First-principles data

Crystal, System, Functional, Remark, Result
Ag_3/Gr, energetically best arrangement flat on the substrate, r²SCAN+rVV10, -, "minimum intra-cluster Ag-Ag bond length 2.65 angstrom; closest contact with a surface C atom 2.76 angstrom; net Bader charge of the cluster 0.58 e; total Hirshfeld spin moment of the cluster 0.2 Bohr magnetons; cluster–support adhesion energy, E_adh (gas-phase cluster fixed in the adsorbed geometry as reference, positive for binding) 0.79 eV"
Ag_3 on clean W-terminated WC(0001), energetically best arrangement flat on the substrate, r²SCAN+rVV10, -, "minimum intra-cluster Ag-Ag bond length 2.84 angstrom; closest contact with a surface W atom 2.74 angstrom; net Bader charge of the cluster -0.69 e; total Hirshfeld spin moment of the cluster 0.0 Bohr magnetons; cluster–support adhesion energy, E_adh (gas-phase cluster fixed in the adsorbed geometry as reference, positive for binding) 6.65 eV"
a 5-atom Ag cluster on bare β-Mo2N(001), lowest flat-lying form, PBEsol, -, "minimum intra-cluster Ag-Ag bond length 2.83 angstrom; closest contact with a surface N atom 2.40 angstrom; net Bader charge of the cluster -1.15 e; total Hirshfeld spin moment of the cluster 0.0 Bohr magnetons; cluster–support adhesion energy, E_adh (gas-phase cluster fixed in the adsorbed geometry as reference, positive for binding) 10.09 eV"
adsorbed Ag cluster of size n = 2 on Ti(0001), energetically best arrangement flat on the substrate, PBEsol, the program warned about an electronic state; the slab's magnetism may be an artefact, "minimum intra-cluster Ag-Ag bond length 2.92 angstrom; closest contact with a surface Ti atom 2.64 angstrom; total Hirshfeld spin moment of the cluster 0.0 Bohr magnetons; cluster–support adhesion energy, E_adh (gas-phase cluster fixed in the adsorbed geometry as reference, positive for binding) 5.04 eV"
3-atom Ag cluster on the bare TaC(100) surface, energetically best arrangement flat on the substrate, r²SCAN+rVV10, -, "minimum intra-cluster Ag-Ag bond length 2.73 angstrom; closest contact with a surface C atom 2.31 angstrom; net Bader charge of the cluster -0.21 e; total Hirshfeld spin moment of the cluster 0.0 Bohr magnetons; cluster–support adhesion energy, E_adh (gas-phase cluster fixed in the adsorbed geometry as reference, positive for binding) 3.97 eV"
Ag_6/α-cristobalite SiO₂(101) with 4.9 single Si–OH groups per nm², most stable isomer not lying flat on the surface, r²SCAN+rVV10, -, "minimum intra-cluster Ag-Ag bond length 2.64 angstrom; closest contact with a surface O atom 2.40 angstrom; net Bader charge of the cluster 0.11 e; total Hirshfeld spin moment of the cluster 0.0 Bohr magnetons; cluster–support adhesion energy, E_adh (gas-phase cluster fixed in the adsorbed geometry as reference, positive for binding) 1.51 eV"
"a 5-atom Ag cluster on 4H-SiC(0001), with one H on each top Si atom", lowest flat-lying form, r²SCAN+rVV10, the flat form isn't level, "minimum intra-cluster Ag-Ag bond length 2.65 angstrom; closest contact with a surface H atom 2.10 angstrom; net Bader charge of the cluster 0.05 e; total Hirshfeld spin moment of the cluster 0.8 Bohr magnetons; cluster–support adhesion energy, E_adh (gas-phase cluster fixed in the adsorbed geometry as reference, positive for binding) 0.94 eV"
5-atom silver cluster supported on the bare (101̄0) surface of wurtzite ZnO, most stable isomer not lying flat on the surface, r²SCAN+rVV10, "the heaped form may be barely stable, or a saddle", "minimum intra-cluster Ag-Ag bond length 2.63 angstrom; closest contact with a surface O atom 2.24 angstrom; net Bader charge of the cluster 0.69 e; total Hirshfeld spin moment of the cluster 0.1 Bohr magnetons; cluster–support adhesion energy, E_adh (gas-phase cluster fixed in the adsorbed geometry as reference, positive for binding) 4.47 eV"
"4-atom Ag cluster on CH₃-terminated Si(111), with one CH₃ per top-layer Si atom", most stable isomer not lying flat on the surface, r²SCAN+rVV10, -, "minimum intra-cluster Ag-Ag bond length 2.58 angstrom; closest contact with a surface H atom 2.30 angstrom; net Bader charge of the cluster 0.00 e; total Hirshfeld spin moment of the cluster 0.0 Bohr magnetons; cluster–support adhesion energy, E_adh (gas-phase cluster fixed in the adsorbed geometry as reference, positive for binding) 0.77 eV"
a 4-atom Ag cluster on monolayer WS2, lowest heaped or upright form, r²SCAN+rVV10, -, "minimum intra-cluster Ag-Ag bond length 2.61 angstrom; closest contact with a surface S atom 2.50 angstrom; net Bader charge of the cluster 0.36 e; total Hirshfeld spin moment of the cluster 0.0 Bohr magnetons; cluster–support adhesion energy, E_adh (gas-phase cluster fixed in the adsorbed geometry as reference, positive for binding) 1.77 eV"
a 4-atom Ag cluster on bare MgO(100), lowest flat-lying form, r²SCAN+rVV10, -, "minimum intra-cluster Ag-Ag bond length 2.63 angstrom; closest contact with a surface O atom 2.41 angstrom; net Bader charge of the cluster -0.23 e; total Hirshfeld spin moment of the cluster 0.0 Bohr magnetons; cluster–support adhesion energy, E_adh (gas-phase cluster fixed in the adsorbed geometry as reference, positive for binding) 1.89 eV"
Ag4/Ag(111), energetically best arrangement flat on the substrate, r²SCAN+rVV10, -, "minimum intra-cluster Ag-Ag bond length 2.80 angstrom; closest contact with a surface Ag atom 2.76 angstrom; net Bader charge of the cluster 0.00 e; total Hirshfeld spin moment of the cluster 0.0 Bohr magnetons; cluster–support adhesion energy, E_adh (gas-phase cluster fixed in the adsorbed geometry as reference, positive for binding) 5.73 eV"